Q: What does DFT (PBEsol) give for rhombohedral AuCdPd4W2 (space group R-3m, #166) (2/2 superlattice)?
A: The enthalpy of formation is -0.04 eV/atom.

Task: estimate the DFT (PBEsol) result for monoclinic AlGaN4Sc2 (space group Pm, #6) (2/2 superlattice).
Answer: mass density 4.080 g/cm^3, nearest-neighbor distance averaged over all atoms 1.953 Å, unit-cell parameter a 5.940 Å, b lattice parameter 3.341 Å, c-axis lattice parameter 9.953 Å and lattice angle β of the conventional cell 90.02 deg

Q: What does PET-OMAD-S (machine-learned potential) give for monoclinic As2CK2 (space group C2/m, #12)?
A: The atomic volume is 30.7 Å3/atom.

Q: What does DFT-LDA give for Li2Se2AsPS2 (space group Pm) (1 + 1 superlattice)?
A: The enthalpy of formation is -0.66 eV/atom.

Task: estimate the DFT (PBEsol) result for tetragonal PdPtSi (space group P4/nmm, #129) (1/1 superlattice).
Answer: electronic DOS in a window of about ±0.4 eV centered on the Fermi energy 0.315 states/eV per atom, shear modulus (VRH average) 66.28 GPa, Hill Young's modulus E_H 179.4 GPa, VRH Poisson's ratio 0.353, isotropic aggregate V_P 4.938 km/s and polycrystalline transverse sound velocity 2.351 km/s

Task: estimate the r2SCAN meta-GGA result for orthorhombic Mo3Nb2Ta (space group Cmmm, #65).
Answer: electronic DOS in a window of about ±0.4 eV centered on the Fermi energy 0.696 states/eV per atom

Q: What does PET-MAD-S 1.6 (machine-learned potential) give for PbS2 (space group I4/mcm)?
A: The atomic volume is 24.0 Å3/atom.

Task: estimate the r2SCAN meta-GGA result for trigonal Ga2MgTi2Zn (space group P-3m1, #164) (2/2 superlattice).
Answer: bulk modulus K 105 GPa